Relaxed structures from a DFT study of interstitial C near the interface of SiO2 on the polar faces of 4H-SiC (model 3)

They can include metastable forms and reference structures, such as a clean host or a free molecule. Learned potentials proposed many of the starting structures, and made any amorphous part.

A periodic cell (C183H16O124Si238, charge +1, net moment 1 μB), relaxed in HSE06:
561
Lattice="10.6704 11.089 0 -11.524 11.089 0 -0.2774 0.1456 26.3739" pbc="T T T"
C 4.156 4.461 0.531
C 3.28 7.477 0.556
C 3.682 15.567 0.62
C 2.845 18.555 0.591
C 1.959 2.173 0.738
C -0.972 3.006 0.734
C 1.154 5.206 0.702
C -5.587 9.623 0.686
C 5.505 9.645 0.679
C -11.487 11.136 0.749
C -3.487 11.858 0.679
C 7.606 11.873 0.671
C -6.483 12.591 0.687
C 4.597 12.603 0.72
C -1.388 14.087 0.737
C -4.371 14.839 0.656
C 6.695 14.84 0.691
C -1.824 5.952 0.769
C -4.798 6.692 0.77
C 6.316 6.704 0.756
C 0.329 8.165 0.772
C -2.586 8.965 0.817
C 8.511 8.969 0.819
C -8.684 10.401 0.831
C 2.412 10.407 0.834
C -0.388 11.131 0.757
C 1.529 13.26 0.763
C 0.723 16.298 0.756
C -2.227 17.047 0.8
C -0.095 19.253 0.796
Si 2.9 5.699 1.156
Si -7.797 13.82 1.2
Si 0.726 3.489 1.327
Si -2.261 4.23 1.323
Si -0.126 6.441 1.306
Si -3.083 7.192 1.343
Si -6.095 7.924 1.308
Si 5.012 7.936 1.288
Si 2.031 8.65 1.338
Si -6.906 10.866 1.277
Si 4.185 10.874 1.295
Si -1.751 12.341 1.28
Si 9.344 12.345 1.277
Si -4.778 13.103 1.298
Si 6.306 13.104 1.318
Si 3.282 13.828 1.254
Si 0.3 14.576 1.349
Si -2.667 15.32 1.319
Si -5.659 16.053 1.27
Si 5.407 16.056 1.313
Si 2.433 16.816 1.274
Si -0.87 9.436 1.407
Si -3.923 10.167 1.372
Si 7.176 10.177 1.363
Si -0.533 17.537 1.374
Si -3.493 18.285 1.352
Si 1.601 19.737 1.37
Si -1.296 20.528 1.408
Si -9.897 11.624 1.618
Si 1.196 11.622 1.63
C 2.954 5.659 3.034
C -7.785 13.826 3.136
C 0.748 3.499 3.227
C -2.249 4.231 3.22
C -0.123 6.446 3.201
C -3.094 7.205 3.227
C -6.098 7.929 3.202
C 5.008 7.933 3.196
C 2.034 8.628 3.241
C -3.932 10.15 3.243
C 7.164 10.157 3.239
C -6.926 10.872 3.193
C 4.159 10.866 3.214
C -1.792 12.353 3.204
C 9.302 12.361 3.201
C -4.788 13.097 3.19
C 6.295 13.098 3.208
C 3.291 13.837 3.179
C 0.322 14.576 3.239
C -2.66 15.313 3.213
C -5.642 16.047 3.166
C 5.422 16.058 3.203
C 2.452 16.81 3.185
C -3.508 18.298 3.235
C -0.923 9.415 3.292
C -0.526 17.542 3.256
C 1.609 19.749 3.259
C -1.349 20.511 3.285
C -9.91 11.629 3.409
C 1.188 11.611 3.421
Si 1.646 6.835 3.584
Si 2.481 3.973 3.779
Si -0.538 4.736 3.85
Si -3.535 5.467 3.837
Si 4.615 6.191 3.782
Si -4.39 8.424 3.847
Si 6.724 8.427 3.845
Si -5.223 11.377 3.841
Si -3.08 13.59 3.833
Si 8.007 13.59 3.836
Si -6.075 14.329 3.799
Si 5.004 14.334 3.826
Si 2.03 15.083 3.836
Si -3.932 16.551 3.826
Si 4.148 17.295 3.837
Si 0.311 1.79 3.901
Si -1.392 7.692 3.864
Si 3.728 9.143 3.866
Si -7.361 9.159 3.859
Si 0.766 9.864 3.947
Si -2.224 10.647 3.875
Si 8.878 10.648 3.871
Si 5.869 11.374 3.85
Si -8.173 12.121 3.87
Si 2.914 12.126 3.894
Si -0.116 12.873 3.91
Si -0.954 15.818 3.862
Si 1.18 18.029 3.873
Si -1.798 18.782 3.879
Si 0.338 20.971 3.942
C 1.934 6.572 5.359
C 2.496 3.947 5.702
C -3.539 5.474 5.735
C 4.694 6.191 5.696
C -4.423 8.437 5.741
C 6.72 8.431 5.739
C -5.229 11.38 5.735
C 5.87 11.379 5.744
C -3.084 13.601 5.732
C 8.005 13.6 5.735
C -6.066 14.333 5.705
C 5.01 14.339 5.725
C 2.035 15.088 5.738
C -3.908 16.557 5.723
C 4.149 17.302 5.733
C 0.319 1.804 5.78
C -0.536 4.771 5.757
C -1.497 7.737 5.759
C -7.375 9.17 5.754
C 3.714 9.159 5.78
C 0.729 9.95 5.829
C -2.246 10.658 5.767
C 8.867 10.652 5.763
C -8.191 12.114 5.759
C 2.898 12.133 5.782
C -0.115 12.893 5.79
C -0.943 15.832 5.754
C 1.18 18.042 5.764
C -1.804 18.789 5.768
C 0.327 20.996 5.815
C 1.221 7.317 6.154
Si -4.792 13.101 6.344
Si -5.589 16.046 6.34
Si 0.765 3.53 6.378
Si -2.257 4.238 6.359
Si 3.103 5.571 6.366
Si -3.174 7.211 6.372
Si -6.114 7.935 6.374
Si 5.024 7.928 6.373
Si -0.99 9.436 6.424
Si -3.957 10.15 6.371
Si 7.158 10.149 6.372
Si -6.927 10.881 6.379
Si 4.176 10.903 6.396
Si -9.915 11.646 6.398
Si 1.172 11.687 6.418
Si -1.817 12.38 6.387
Si 9.287 12.377 6.381
Si 6.292 13.11 6.353
Si -7.754 13.819 6.358
Si 3.312 13.865 6.377
Si 0.332 14.614 6.39
Si -2.64 15.327 6.355
Si 5.422 16.068 6.354
Si 2.453 16.81 6.38
Si -0.524 17.558 6.389
Si -3.51 18.289 6.363
Si 1.603 19.761 6.41
Si -1.384 20.508 6.411
Si -0.374 6.487 6.49
Si 2.043 8.894 6.587
C -2.235 4.252 8.24
C 2.885 5.741 8.227
C -4.803 13.106 8.226
C 6.292 13.11 8.233
C -7.787 13.862 8.238
C -2.649 15.338 8.235
C -5.653 16.072 8.225
C 5.427 16.075 8.239
C -3.51 18.294 8.245
C 0.762 3.523 8.262
C -0.135 6.482 8.338
C -3.105 7.205 8.257
C -6.101 7.935 8.261
C 5.011 7.935 8.257
C -0.962 9.425 8.311
C -3.948 10.141 8.257
C 7.156 10.143 8.257
C -6.938 10.892 8.259
C 4.161 10.901 8.277
C -9.921 11.649 8.29
C 1.175 11.658 8.313
C -1.81 12.372 8.26
C 9.289 12.375 8.254
C 3.303 13.865 8.257
C 0.332 14.61 8.277
C 2.45 16.817 8.268
C -0.52 17.569 8.277
C 1.601 19.768 8.297
C -1.382 20.514 8.299
C 2.041 8.736 8.414
Si -4.362 14.838 8.832
Si 6.72 14.843 8.838
Si -0.109 0.062 8.927
Si 2.041 2.286 8.912
Si -0.954 3.008 8.871
Si 4.162 4.487 8.884
Si 1.174 5.243 8.9
Si -1.842 5.975 8.923
Si -4.809 6.715 8.876
Si 6.314 6.713 8.864
Si 3.317 7.454 8.933
Si -2.669 8.918 8.93
Si -5.66 9.658 8.886
Si 5.447 9.664 8.889
Si -8.643 10.405 8.914
Si -0.54 11.157 8.944
Si -3.518 11.871 8.863
Si 7.582 11.875 8.861
Si -6.518 12.623 8.868
Si 4.578 12.636 8.88
Si 1.61 13.387 8.932
Si -1.378 14.096 8.878
Si 3.718 15.583 8.894
Si 0.749 16.335 8.917
Si -2.224 17.071 8.878
Si 2.869 18.531 8.926
Si -0.102 19.29 8.946
Si -3.081 20.007 8.919
Si 0.311 8.218 8.989
Si 2.466 10.456 8.986
C -0.951 3.001 10.747
C -3.94 3.759 10.698
C -4.789 6.72 10.748
C -3.524 11.86 10.731
C 7.574 11.863 10.729
C -6.534 12.628 10.748
C -4.364 14.846 10.691
C -5.208 17.809 10.737
C -0.117 0.072 10.834
C 4.141 4.496 10.768
C 1.175 5.254 10.798
C -1.796 5.987 10.789
C 3.296 7.438 10.833
C -2.648 8.908 10.839
C -5.66 9.653 10.767
C 5.438 9.656 10.77
C -8.646 10.412 10.806
C -0.544 11.161 10.85
C 4.565 12.632 10.76
C -9.481 13.386 10.816
C 1.614 13.389 10.835
C -1.378 14.085 10.753
C 3.712 15.584 10.783
C 0.744 16.338 10.813
C -2.208 17.077 10.76
C 2.864 18.527 10.832
C -3.072 19.998 10.828
C 0.328 8.221 10.888
C 2.455 10.433 10.854
C -0.095 19.305 10.862
Si -2.224 4.246 11.317
Si -5.23 4.99 11.306
Si -4.806 13.114 11.276
Si 6.293 13.115 11.282
Si -2.646 15.341 11.304
Si -5.651 16.079 11.295
Si 0.737 3.525 11.403
Si -6.083 7.924 11.392
Si 5.024 7.924 11.389
Si -3.951 10.143 11.388
Si 7.153 10.143 11.383
Si -6.93 10.896 11.388
Si 4.176 10.905 11.41
Si -9.921 11.656 11.431
Si -1.864 12.389 11.431
Si 9.237 12.388 11.423
Si 0.306 14.615 11.415
Si -3.502 18.252 11.431
Si 2.869 5.709 11.474
Si -0.093 6.484 11.471
Si -3.088 7.165 11.45
Si -9.053 8.704 11.491
Si 2.048 8.71 11.507
Si -0.958 9.448 11.531
Si 1.171 11.667 11.461
Si -7.766 13.873 11.462
Si 3.331 13.877 11.477
Si 2.439 16.798 11.479
Si -0.517 17.575 11.463
Si -1.378 20.533 11.511
C -2.191 4.261 13.134
C -5.245 4.995 13.117
C -4.813 13.094 13.081
C 6.287 13.094 13.088
C -2.62 15.354 13.121
C -5.673 16.086 13.105
C 0.707 3.533 13.28
C -6.074 7.889 13.261
C 5.027 7.891 13.257
C -3.962 10.117 13.259
C 7.14 10.118 13.254
C -6.909 10.893 13.269
C 4.193 10.895 13.285
C -9.921 11.691 13.31
C 1.172 11.696 13.335
C 9.181 12.401 13.345
C 0.276 14.62 13.291
C 2.861 5.686 13.426
C -0.064 6.497 13.383
C -3.076 7.115 13.368
C -9.019 8.735 13.422
C 2.081 8.735 13.434
C -1.921 12.401 13.353
C -7.731 13.882 13.437
C 2.433 16.775 13.434
C -0.492 17.589 13.379
C -3.499 18.203 13.352
C -0.947 9.472 13.483
C 3.366 13.883 13.45
C -1.372 20.561 13.466
Si 0.236 1.809 13.83
Si -4.364 8.361 13.842
Si 6.741 8.36 13.833
Si -5.202 11.433 13.769
Si 5.9 11.431 13.771
Si -0.198 12.901 13.847
Si -3.249 13.756 13.848
Si -2.819 2.663 13.855
Si -0.586 4.77 13.889
Si -3.566 5.271 13.877
Si 4.631 6.148 13.852
Si -8.167 12.123 13.909
Si 2.932 12.126 13.924
Si -5.879 14.401 13.873
Si 5.22 14.399 13.883
Si -1.017 15.863 13.884
Si -3.992 16.363 13.864
Si 4.202 17.235 13.861
Si 2.386 3.923 14.03
Si 1.649 7.007 14.035
Si -1.387 7.693 14.016
Si -7.245 9.172 13.958
Si 3.859 9.171 13.966
Si -2.326 10.671 13.998
Si 8.777 10.671 13.988
Si 1.956 15.014 14.04
Si 1.22 18.099 14.035
Si -1.813 18.784 14.005
Si -10.294 10.007 14.057
Si 0.804 10.008 14.075
C -3.939 3.737 15.095
C -4.369 14.832 15.085
O 0.087 1.886 15.439
O -5.067 11.661 15.382
O 6.029 11.652 15.382
O -0.887 4.844 15.518
O -6.242 5.938 15.469
O 4.853 5.946 15.459
H -1.401 7.66 15.497
O -4.396 8.258 15.464
O 6.713 8.256 15.455
O -8.108 11.939 15.529
O 2.993 11.945 15.544
O -0.352 12.975 15.455
O -1.33 15.931 15.51
H -1.836 18.758 15.486
O 4.239 9.144 15.591
O -6.869 9.153 15.585
O -2.644 10.677 15.628
O 8.462 10.685 15.62
O 2.047 3.645 15.658
O 1.77 7.204 15.669
O -10.093 10.261 15.698
O 1.013 10.26 15.716
O 1.614 14.732 15.667
O 1.347 18.305 15.668
H -3.937 3.731 16.179
H -4.366 14.827 16.169
Si -3.988 11.105 16.448
Si 7.117 11.104 16.443
Si 1.012 2.659 16.507
Si -5.552 8.748 16.485
Si 5.563 8.744 16.483
Si 0.576 13.752 16.517
Si -9.134 11.266 16.582
Si 1.967 11.274 16.597
Si -0.577 4.894 17.105
Si 4.717 6.049 17.057
Si -1.02 15.989 17.095
Si 4.281 17.135 17.065
Si 1.869 6.767 17.224
Si 1.435 17.856 17.223
O 6.313 9.948 17.265
O -4.806 9.955 17.266
O -9.824 12.547 17.319
O 1.268 12.552 17.331
O 7.482 12.294 17.448
O 0.008 3.439 17.503
O 0.6 5.877 17.499
O 3.185 5.888 17.477
O -5.892 7.534 17.492
O 5.229 7.529 17.491
O -3.596 12.279 17.463
O -0.43 14.539 17.506
O 0.154 16.979 17.479
O 2.745 16.967 17.474
O -8.394 10.533 17.799
O 2.723 10.551 17.811
O -6.011 15.945 17.769
O 5.08 15.95 17.793
O -1.757 5.498 18.037
O -2.205 16.601 18.016
O 1.834 7.863 18.409
O 1.401 18.938 18.422
Si 7.183 12.751 18.946
Si -3.906 12.757 18.953
O -4.477 14.264 18.977
O 6.628 14.266 18.997
Si -5.79 15.183 19.174
Si 5.318 15.192 19.198
Si -1.468 6.292 19.449
O -0.573 7.66 19.421
Si -8.522 10.532 19.413
Si 2.603 10.537 19.424
Si -1.895 17.363 19.442
O -1.011 18.738 19.432
O -7.045 14.25 19.588
O 4.065 14.268 19.635
Si 0.924 8.23 19.711
O -4.976 11.773 19.679
O 6.104 11.776 19.672
Si 0.488 19.305 19.722
O -9.938 9.826 19.835
O 1.18 9.836 19.837
O -2.519 12.711 19.786
O 8.582 12.65 19.753
O -7.267 9.626 19.908
O 3.857 9.617 19.903
O -2.92 6.73 19.978
O -8.463 12.03 20.039
O -3.34 17.765 20.02
O 2.665 12.03 20.064
O -5.08 5.225 20.324
O -5.537 16.297 20.311
O -1.099 16.255 20.332
O -0.71 5.211 20.401
O -5.228 7.878 20.492
O 5.891 7.852 20.537
Si -7.673 13.27 20.723
Si -4.316 6.577 20.762
Si 3.442 13.272 20.762
Si -4.744 17.618 20.791
Si -6.322 8.944 21.026
Si 4.794 8.937 21.031
O 1.37 7.629 21.158
O 0.942 18.71 21.17
Si -5.241 11.698 21.286
Si 5.868 11.693 21.284
Si 8.66 12.718 21.358
Si -2.474 12.8 21.392
O -6.5 12.636 21.644
O -5.514 10.168 21.735
O 5.603 10.163 21.733
O 4.622 12.635 21.672
O -8.602 14.155 21.697
O -1.581 3.104 21.785
Si -0.733 4.464 21.83
O 2.517 14.138 21.756
O -2.113 14.299 21.831
Si -1.154 15.593 21.801
O -7.28 8.137 22.037
O 3.817 8.157 22.042
O 9.692 11.653 21.982
O -1.403 11.775 22.021
O -3.924 12.34 21.975
O 7.198 12.32 21.959
O 2.823 5.717 22.071
O 2.38 16.784 22.092
O -3.967 6.417 22.337
Si 2.482 7.289 22.28
Si 2.055 18.36 22.292
O 0.722 4.182 22.441
O 0.279 15.222 22.413
O -4.409 17.397 22.365
Si 2.325 4.268 22.584
Si 1.876 15.339 22.615
O -1.837 16.695 22.749
O -1.509 5.418 22.851
O 8.805 9.55 23.276
O -2.354 9.664 23.279
Si -2.869 6 23.43
Si 9.512 10.999 23.438
Si -3.246 17.032 23.416
Si -1.597 11.084 23.457
O 2.03 7.604 23.843
O 1.617 18.661 23.861
O -11.217 11.027 24.116
O -0.127 11.043 24.126
O 2.774 4.174 24.153
O 2.258 15.27 24.205
O -2.367 7.288 24.252
O -2.939 18.3 24.348
Si -3.007 8.731 24.426
O 8.583 11.836 24.449
O -3.63 15.872 24.449
Si -3.459 19.796 24.438
O -3.479 5.025 24.538
O 6.457 8.68 24.52
O -2.491 11.942 24.486
O -6.16 15.304 24.544
O -4.607 8.568 24.559
O 4.804 15.096 24.65
O 4.092 6.42 24.737
O -7.103 9.06 24.697
O 3.964 9.133 24.682
O -5.103 11.039 24.675
O 5.918 11.164 24.693
O -4.471 13.454 24.68
O 6.836 13.565 24.669
O 3.666 17.444 24.776
Si 3.972 4.826 25.046
Si 3.185 7.743 25.022
Si -7.908 7.689 25.053
Si 3.472 15.865 25.119
Si -5.685 9.623 25.208
Si 5.379 9.712 25.193
Si -3.935 12.049 25.202
Si 7.173 12.092 25.188
Si -4.724 14.942 25.169
Si 6.308 14.963 25.212
Si -10.702 11.478 25.565
Si 0.396 11.486 25.575
O 1.355 1.963 25.716
O 0.937 13.054 25.737
O -2.532 9.405 25.811
O 8.567 9.378 25.811
O -9.351 10.553 25.799
O 1.748 10.559 25.802
H -1.221 3.174 26.011
H 0.791 5.318 25.98
H 6.06 6.868 26.035
H 0.044 8.346 26.049
H -6.741 12.708 25.964
H 4.322 12.729 25.996
H -1.626 14.256 26.014
H 0.393 16.435 26.032
H -2.106 6.106 26.054
H -5.059 6.833 26.05
H -2.474 17.214 26.085
H -0.376 19.408 26.073
